| Formula | Symmetry | measured | Theory | Result |
|---|---|---|---|---|
| Hf2MoSb | P4/mmm | - | r2SCAN | net spin moment (with spin-orbit coupling) 0.24 μB per formula unit |
| tetragonal Fe3Co | P4/nmm | Fe3Co (phase not stated): saturation magnetisation = 2.504 T (298 K) | r2SCAN+SOC | magnetic anisotropy constant -0.018 MJ/m³; magnetic anisotropy energy -0.0013 meV per magnetic atom; spin magnetisation 2.51 T |
| FePd5Pt6 | Cmmm | - | r2SCAN | volume 14.9 Å³ per atom |
| tetragonal Sc6MgIn | P4/mmm | - | r2SCAN | plasma frequency 2.60 eV; rms Fermi velocity 2.68 ×10⁵ m/s; resistivity times mean free path 21.8 ×10⁻¹⁶ Ω m²; lowest plasma frequency 2.26 eV; highest plasma frequency 2.75 eV; resistivity times mean free path along best axis 19.3 ×10⁻¹⁶ Ω m² |
| orthorhombic Ba2In2Se5 | Pbca | - | r2SCAN+rVV10 | nearest neighbours (In–Se) 2.52 Å; nearest neighbours (Ba–Se) 3.22 Å |
| monoclinic YCuSe2 | P21/c | - | r2SCAN | hole mass (at 7° from [101]) 0.29 m_e; hole mass (at 10° from [10−1]) 1.2 m_e; hole mass (along b) 1.5 m_e |
| Ca2YIrO6 | P21/c | - | r2SCAN | states at the Fermi level per eV per atom of its element (Ca 3d) 0.032; states at the Fermi level per eV per atom of its element (Y 4d) 0.084; states at the Fermi level per eV per atom of its element (Ir 5d) 1.59; states at the Fermi level per eV per atom of its element (O 2p) 0.17 |
| AcWO4Br | C2/m | - | r2SCAN | nearest neighbours (W–O) 1.76 Å; nearest neighbours (Ac–O) 2.52 Å; nearest neighbours (Ac–Br) 3.12 Å |
| OsOBr2 | Immm | - | r2SCAN+rVV10 | electron mass within layers 0.17 m_e; electron density of states mass 4.2 m_e; effective density of conduction states at 300 K 2.1e+20 per cm³; distance to the next conduction band of its spin 0.00 eV; hole mass 0.40 m_e; hole mass within layers 0.27 m_e |
| tetragonal RbPrTe4 | P4/nbm | - | r2SCAN+rVV10 | field gradient Vzz (Rb) -1.48 ×10²¹ V/m²; field gradient's asymmetry (Rb) 0.00; quadrupole coupling size (Rb) 4.76 MHz; highest NQR line (Rb) 2.38 MHz; field gradient Vzz (Te) 72.8 ×10²¹ V/m²; field gradient's asymmetry (Te) 0.14 |
| tetragonal CaGaBi2 | P4/nmm | - | r2SCAN+rVV10 | electrons per atom (filled shells, Ga 4s) 1.4; band centre from the Fermi level (filled shells, Ga 4s) -5.81 eV; electrons per atom (filled shells, Ga 4p) 2.0; electrons per atom (filled shells, Bi 6s) 1.8; band centre from the Fermi level (filled shells, Bi 6s) -10.93 eV; electrons per atom (filled shells, Bi 6p) 3.5 |
| cubic InSn2Bi | Fm-3m | - | r2SCAN+rVV10 | absorption of a small sphere in water (400 to 700 nm) 5.3 μm²/μm³; absorption of a small sphere in water (700 to 1350 nm) 1.5 μm²/μm³ |
| FeCo7 | P4/mmm | - | r2SCAN | colour CIELAB (L*) 84; colour CIELAB (a*) -2; colour CIELAB (b*) 8; colour CIELAB (C*) 8 |
| orthorhombic GeAsTe2 | Pmmm | - | r2SCAN+rVV10 | nearest neighbours (As–Te) 2.94 Å; nearest neighbours (Ge–Te) 2.94 Å |
| orthorhombic V3C | Cmcm | - | r2SCAN | permittivity at 633 nm (ε1) 5.9; permittivity at 633 nm (ε2) 27 |
| monoclinic C12H12Br4N2O4 | C2/c | - | r2SCAN+rVV10 | nearest neighbours (C–H) 1.09 Å; nearest neighbours (C–O) 1.22 Å; nearest neighbours (C–C) 1.33 Å; nearest neighbours (C–N) 1.35 Å; nearest neighbours (C–Br) 1.89 Å |
| tetragonal CrNi6In | P4/mmm | - | r2SCAN | nearest neighbours (Cr–Ni) 2.47 Å; nearest neighbours (Ni–Ni) 2.47 Å; nearest neighbours (Ni–In) 2.55 Å |
| monoclinic Ca3Au2Sb2 | C2/m | - | r2SCAN+rVV10 | elastic constant (C46) 0.0 GPa |
| tetragonal (AsCl4)(AsF6) | P4/n | - | HSE06 | calculated band gap 4.87 eV |
| tetragonal BaRuAsF | P4/nmm | - | r2SCAN | quadrupole coupling size (Ru) 35.4 MHz; highest NQR line (Ru) 10.6 MHz; field gradient Vzz (As) -5.37 ×10²¹ V/m²; field gradient's asymmetry (As) 0.00; quadrupole coupling size (As) 40.4 MHz; highest NQR line (As) 20.2 MHz |
| hexagonal ZnGa3Al3 | P63/m | - | r2SCAN | electrons per atom (filled shells, Zn 3d) 9.9; band centre from the Fermi level (filled shells, Zn 3d) -7.86 eV; electrons per atom (filled shells, Ga 4s) 1.2; band centre from the Fermi level (filled shells, Ga 4s) -5.46 eV; electrons per atom (filled shells, Ga 4p) 2.0; band centre from the Fermi level (filled shells, Ga 4p) -4.56 eV |
| monoclinic C8H2O4Cl4 | P21/c | - | r2SCAN+rVV10 shifted to the HSE06 gap | refractive index at 589 nm (at 36° from a) 1.76; refractive index at 589 nm (along b) 1.84; refractive index at 589 nm (at 50° from c) 2.02 |
| cubic Cs2AgGdBr6 | Fm-3m | - | r2SCAN+rVV10 | electrons per atom (filled shells, Cs 5p) 6.0; band centre from the valence band top (filled shells, Cs 5p) -7.29 eV; electrons per atom (filled shells, Ag 4d) 9.9; band centre from the valence band top (filled shells, Ag 4d) -1.97 eV; electrons per atom (filled shells, Gd 5d) 1.8; electrons per atom (filled shells, Gd 4f) 7.1 |
| orthorhombic SrCaPtGa | Amm2 | - | r2SCAN | mean Bader basin volume (Sr) 21.3 Å³; mean Bader basin volume (Ca) 16.5 Å³; mean Bader basin volume (Pt) 39.0 Å³; mean Bader basin volume (Ga) 31.4 Å³ |
| orthorhombic YSc5Pd6 | Cmmm | - | r2SCAN | field gradient Vzz (Y) 0.34 ×10²¹ V/m²; field gradient's asymmetry (Y) 0.37 |
| monoclinic MgV2O4 | C2/c | - | r2SCAN+U | field gradient Vzz (Mg) 0.37 ×10²¹ V/m²; field gradient's asymmetry (Mg) 0.92; quadrupole coupling size (Mg) 1.78 MHz; highest NQR line (Mg) 0.477 MHz |
| tetragonal Cs2CaBr4 | I4/mmm | - | HSE06 | calculated least direct gap 5.73 eV; calculated band gap with spin-orbit coupling 5.54 eV |
| orthorhombic Sc2InO | Cmcm | - | r2SCAN | elastic constant (C44) 47.5 GPa; elastic constant (C55) 101 GPa; elastic constant (C66) 50.2 GPa |
| Zr4InC2As | P-6m2 | - | r2SCAN | mean Bader basin volume (Zr) 13.8 Å³; mean Bader basin volume (In) 30.1 Å³; mean Bader basin volume (C) 15.4 Å³; mean Bader basin volume (As) 23.6 Å³ |
| ScRh2Ga | P4/mmm | - | r2SCAN | plasma frequency 2.98 eV; rms Fermi velocity 5.97 ×10⁵ m/s; resistivity times mean free path 34.5 ×10⁻¹⁶ Ω m²; lowest plasma frequency 2.54 eV; highest plasma frequency 3.71 eV; resistivity times mean free path along best axis 22.7 ×10⁻¹⁶ Ω m² |
| SnW(PO4)2 | C2/m | - | HSE06 | sizes of the largest moments within atomic spheres (W) 0.90 μB |
| tetragonal Rb2TlMg2Br7 | I4/mmm | - | r2SCAN+rVV10 | energy above hull 27 meV/atom; cohesive energy 3.17 eV/atom; density 4.34 g/cm³; formation energy with spin-orbit coupling -1.652 eV/atom |